First-principles data

At the PBEsol+D3 level, a free-standing 2D crystal of Ga$_{2}$TeSe (R3m, No. 160) (2-layer stack) (remark: doubtful) shows a VBM depth below vacuum of 4.82 eV. At the r2SCAN level, a free-standing 2D crystal of Hf$_{3}$Se$_{5}$S shows a VBM depth below vacuum of 6.71 eV.